Simulation summary

Calculations on orthorhombic aluminum molybdate with r2SCAN meta-GGA yield a lattice vibrational free energy at 50 K of 80 meV/atom, a lattice vibrational free energy at 100 K of 78 meV/atom, a lattice vibrational free energy at 200 K of 69 meV/atom, a lattice vibrational free energy at 298 K of 53 meV/atom, a lattice vibrational free energy at 600 K of -28 meV/atom and a lattice vibrational free energy at 1000 K of -190 meV/atom. With r²SCAN+U, we obtain for monoclinic MgMnSi₂O₆ (space group C2/c, no. 15) a lattice vibrational free energy at 50 K of 88 meV/atom, a lattice vibrational free energy at 100 K of 87 meV/atom, a lattice vibrational free energy at 200 K of 80 meV/atom, a lattice vibrational free energy at 298 K of 67 meV/atom, a lattice vibrational free energy at 600 K of -4 meV/atom and a lattice vibrational free energy at 1000 K of -151 meV/atom. Calculations on orthorhombic ErRhSi (space group Pnma, no. 62) with r2SCAN meta-GGA yield a lattice vibrational free energy at 50 K of 33 meV/atom, a lattice vibrational free energy at 100 K of 29 meV/atom, a lattice vibrational free energy at 200 K of 11 meV/atom, a lattice vibrational free energy at 298 K of -18 meV/atom, a lattice vibrational free energy at 600 K of -150 meV/atom and a lattice vibrational free energy at 1000 K of -383 meV/atom. Calculations on cubic Ag₃CrSe₄ (space group P4̄3m, no. 215) with r²SCAN+rVV10 yield a lattice vibrational free energy at 50 K of 22 meV/atom, a lattice vibrational free energy at 100 K of 14 meV/atom, a lattice vibrational free energy at 200 K of -16 meV/atom, a lattice vibrational free energy at 298 K of -57 meV/atom, a lattice vibrational free energy at 600 K of -225 meV/atom and a lattice vibrational free energy at 1000 K of -508 meV/atom. With r²SCAN+rVV10, we obtain for triclinic C₁₂H₈MnN₁₀ (space group P1̄, no. 2) a lattice vibrational free energy at 50 K of 178 meV/atom, a lattice vibrational free energy at 100 K of 176 meV/atom, a lattice vibrational free energy at 200 K of 167 meV/atom, a lattice vibrational free energy at 298 K of 155 meV/atom, a lattice vibrational free energy at 600 K of 93 meV/atom and a lattice vibrational free energy at 1000 K of -28 meV/atom. With r2SCAN meta-GGA, we obtain for orthorhombic barium metaniobate (BaNb₂O₆) (space group Pbam, no. 55) a lattice vibrational free energy at 50 K of 63 meV/atom, a lattice vibrational free energy at 100 K of 61 meV/atom, a lattice vibrational free energy at 200 K of 51 meV/atom, a lattice vibrational free energy at 298 K of 32 meV/atom, a lattice vibrational free energy at 600 K of -61 meV/atom and a lattice vibrational free energy at 1000 K of -241 meV/atom. Calculations on BaGeSe3 (space group Cmce) with r²SCAN+rVV10 yield a lattice vibrational free energy at 50 K of 23 meV/atom, a lattice vibrational free energy at 100 K of 16 meV/atom, a lattice vibrational free energy at 200 K of -11 meV/atom, a lattice vibrational free energy at 298 K of -49 meV/atom, a lattice vibrational free energy at 600 K of -210 meV/atom and a lattice vibrational free energy at 1000 K of -483 meV/atom. Calculations on Mg2ZnBN3 (space group P63/mmc) with r2SCAN meta-GGA yield a lattice vibrational free energy at 50 K of 86 meV/atom, a lattice vibrational free energy at 100 K of 85 meV/atom, a lattice vibrational free energy at 200 K of 78 meV/atom, a lattice vibrational free energy at 298 K of 65 meV/atom, a lattice vibrational free energy at 600 K of -9 meV/atom and a lattice vibrational free energy at 1000 K of -159 meV/atom. Calculations on YNi4As2 (space group P42/mnm) with r2SCAN meta-GGA yield a lattice vibrational free energy at 50 K of 32 meV/atom, a lattice vibrational free energy at 100 K of 29 meV/atom, a lattice vibrational free energy at 200 K of 13 meV/atom, a lattice vibrational free energy at 298 K of -15 meV/atom, a lattice vibrational free energy at 600 K of -142 meV/atom and a lattice vibrational free energy at 1000 K of -371 meV/atom. With r²SCAN+rVV10, we obtain for chalcostibite copper antimony disulfide (space group Pnma, no. 62) a lattice vibrational free energy at 50 K of 32 meV/atom, a lattice vibrational free energy at 100 K of 28 meV/atom, a lattice vibrational free energy at 200 K of 8 meV/atom, a lattice vibrational free energy at 298 K of -23 meV/atom, a lattice vibrational free energy at 600 K of -160 meV/atom and a lattice vibrational free energy at 1000 K of -400 meV/atom. Calculations on Pb2CdI6 (space group P-31m) with r²SCAN+rVV10 yield a lattice vibrational free energy at 50 K of 10 meV/atom, a lattice vibrational free energy at 100 K of -2 meV/atom, a lattice vibrational free energy at 200 K of -42 meV/atom, a lattice vibrational free energy at 298 K of -94 meV/atom, a lattice vibrational free energy at 600 K of -298 meV/atom and a lattice vibrational free energy at 1000 K of -628 meV/atom. With r²SCAN+U, we obtain for cubic CaMn₇O₁₂ (space group Im3̄, no. 204) a lattice vibrational free energy at 50 K of 64 meV/atom, a lattice vibrational free energy at 100 K of 62 meV/atom, a lattice vibrational free energy at 200 K of 55 meV/atom, a lattice vibrational free energy at 298 K of 39 meV/atom, a lattice vibrational free energy at 600 K of -45 meV/atom and a lattice vibrational free energy at 1000 K of -213 meV/atom. Calculations on triclinic ZnIn₂Te₂S₂ (space group P1, no. 1) with r²SCAN+rVV10 yield a lattice vibrational free energy at 50 K of 27 meV/atom, a lattice vibrational free energy at 100 K of 22 meV/atom, a lattice vibrational free energy at 200 K of -2 meV/atom, a lattice vibrational free energy at 298 K of -36 meV/atom, a lattice vibrational free energy at 600 K of -185 meV/atom and a lattice vibrational free energy at 1000 K of -442 meV/atom. Calculations on tetragonal ZnIn₂GeN₄ (space group I4̄2m, no. 121) with r2SCAN meta-GGA yield a lattice vibrational free energy at 50 K of 68 meV/atom, a lattice vibrational free energy at 100 K of 67 meV/atom, a lattice vibrational free energy at 200 K of 57 meV/atom, a lattice vibrational free energy at 298 K of 40 meV/atom, a lattice vibrational free energy at 600 K of -47 meV/atom and a lattice vibrational free energy at 1000 K of -218 meV/atom. With r2SCAN meta-GGA, we obtain for cubic lutetium gallium garnet (Lu₃Ga₅O₁₂) (space group Ia3̄d, no. 230) a lattice vibrational free energy at 50 K of 67 meV/atom, a lattice vibrational free energy at 100 K of 66 meV/atom, a lattice vibrational free energy at 200 K of 57 meV/atom, a lattice vibrational free energy at 298 K of 41 meV/atom, a lattice vibrational free energy at 600 K of -45 meV/atom and a lattice vibrational free energy at 1000 K of -213 meV/atom. With r2SCAN meta-GGA, we obtain for monoclinic Ca₂Ge₃O₈ (space group C2/m, no. 12) a lattice vibrational free energy at 50 K of 74 meV/atom, a lattice vibrational free energy at 100 K of 73 meV/atom, a lattice vibrational free energy at 200 K of 66 meV/atom, a lattice vibrational free energy at 298 K of 53 meV/atom, a lattice vibrational free energy at 600 K of -22 meV/atom and a lattice vibrational free energy at 1000 K of -176 meV/atom.